Calculated properties

Q: What does HSE06 give for the Cs3Cl2Br (11-20) surface (P-3m1) (12.4 Å thick film)?
A: The EA is 1.10 eV.

Task: estimate the PBEsol result for the Sn2Pb3SeTe4 (110) surface (I4/mmm) (9.5 Å thick film).
Answer: EA 3.92 eV

Q: What does HSE06 give for N substituting for O (site 2 of 2) in a sheet of MoO2Cl2 (1 in 8)?
A: The EA is 7.29 eV.

Task: estimate the HSE06 result for a (11-20) film of RbNaTlBi (about 11 Å thick (on the ordered crystal's own axes), with In for the outermost Na).
Answer: EA 2.94 eV

Task: estimate the HSE06+D3 result for a sheet of Hf2SnS4Se2 (Cm) (1 layer) (remark: doubtful).
Answer: EA 5.18 eV

Q: What does mBEEF give for the ZnCaAsH (11-20) surface (R-3m) (10.2 Å thick film)?
A: The EA is 2.89 eV.

Task: estimate the rVV10 result for an ultrathin sheet of Sn2HfS4Se2 (C2/m) (2-layer).
Answer: EA 5.79 eV

Q: What does HSE06 give for the NiCr5S8 (100) surface (P-1) (10.1 Å thick film) (remark: not the ground state; doubtful)?
A: The EA is 5.10 eV.